DFT results

HISS gives missing O atom near the interface of amorphous La$_2$O$_3$ with amorphous SiO$_2$ (3.3 Å into the amorphous SiO2 from interface 1, at a site bonded to 2 Si) (remark: one site in one model; a metastable level in HSE06; the same calculation in HSE06 missed its lab check) a transition level above valence band of amorphous La2O3 (+2/+1) of 1.47 eV, a transition level above valence band of amorphous La2O3 (+1/0) of 0.79 eV and a transition level above valence band of amorphous La2O3 (0/-1) of 4.81 eV.